DFT results

## hydrogenated amorphous silicon carbonitride (SiCN:H) with 39% H (modelled as Si36N22C28H54), reaction Si-C + H2 → Si-H + H-C of one molecule with one Si-C bond, at one 1.95 Å bond picked for a low transition state, with the attacked Si bonded to 2 N and 2 C, and the leaving C to 1 H and 3 Si at angles of 85°, 108° and 122° to the bond, at the transition state
r²SCAN+rVV10 results
remark: the glass is a bond-switching model
Bader charge of the attacked Si: 2.87 e
Bader charge of the leaving C: -1.94 e
Bader charge of the molecule's attacking H: -0.16 e
Bader charge of the transferred H: 0.09 e